{"compound": "gaseous SbH2(SH)", "system": "name: dihydrido(sulfanyl)antimony", "method": "r2SCAN-D4//ωB97X-D3(BJ)", "remark": "not checked against measurements", "IE_v [eV]": 9.41, "adiabatic ionisation potential (AIP) [eV]": 8.83, "electron affinity E(optimized neutral) − E(optimized anion) [eV]": 0.61, "anion vertical electron detachment energy (VEDE) [eV]": 1.29}